Simulation summary

compound	space group	system	method	remark	relative energy E_rel (reference: R-3m structure) [meV/atom]
ordered Mg0.75Zn0.25O	Cmmm	-	revPBE	doubtful: it includes the strain energy of another functional's geometry	-2.57
PdNi	Pm-3m	-	SevenNet-l3i5 (machine-learned potential)	-	-22.39
zinc-blende Si0.5Ge0.5	F-43m	-	RPBE	doubtful: it includes the strain energy of another functional's geometry	10.56
hcp elemental silver	P63/mmc	initially HCP	LDA (VWN)	doubtful: it includes the strain energy of another functional's geometry	3.24
cadmium(II) chloride	P-3m1	-	PBE+D3(BJ)	-	0.12
bcc antimony	-	-	vdW-DF	doubtful	253.0
tetragonal lanthanum oxyfluoride	-	-	DFT-PBEsol	-	-2.14
GST124	R3m	-	optB88-vdW	doubtful: it includes the strain energy of another functional's geometry	-109.8